Calculated properties

| Crystal | Symmetry | System | Theory | Result |
|---|---|---|---|---|
| 4H-SiC | P63mc | S on C's site next to Ti on Si's site, 4H polytype, charge 0, spin 1, on the quasi-cubic site of C and the quasi-cubic site of Si, about C3v symmetry | PBEsol on HSE06 geometries | total spin-up minus spin-down population of the C atoms 0.37 electrons; total spin-up minus spin-down population of the S atoms 0.12 electrons; total spin-up minus spin-down population of the Si atoms 0.50 electrons; total spin-up minus spin-down population of the Ti atoms 1.00 electrons |
| diamond (C) | - | Mn on a lattice site, spin-1/2 center with net charge 0 and nearly D_2d geometry | r2SCAN on HSE06 geometries | total spin-up minus spin-down population of the C atoms -0.01 electrons; total spin-up minus spin-down population of the Mn atoms 1.01 electrons |
| monoclinic HfO2 | - | Ca(Hf)–C(O), charge state 0, S = 1, O site with 3 Hf neighbors at 2.08 Å on average, approximate C1 symmetry | DD-PBE0 on HSE06 geometries | total spin-up minus spin-down population of the C atoms 1.24 electrons; total spin-up minus spin-down population of the Ca atoms 0.04 electrons; total spin-up minus spin-down population of the Hf atoms 0.21 electrons; total spin-up minus spin-down population of the O atoms 0.51 electrons |
| baddeleyite (ZrO2) | - | Sc(Zr)–C(O), charge state +1, S = 1, O site with 3 Zr neighbors at 2.09 Å on average, approximate C1 symmetry | DD-PBE0 on HSE06 geometries | total spin-up minus spin-down population of the C atoms 1.18 electrons; total spin-up minus spin-down population of the O atoms 0.51 electrons; total spin-up minus spin-down population of the Sc atoms 0.08 electrons; total spin-up minus spin-down population of the Zr atoms 0.23 electrons |